Calculated properties

Crystal & Space group & System & Method & Electron affinity [eV] & expt. \\
\hline
α-SnO & P4/nmm & sheet, 1 layer & r2SCAN+rVV10 & 2.44 & SnO (P4/nmm): electron affinity = 3.8 eV (printed film about 4 nm thick, UPS) \\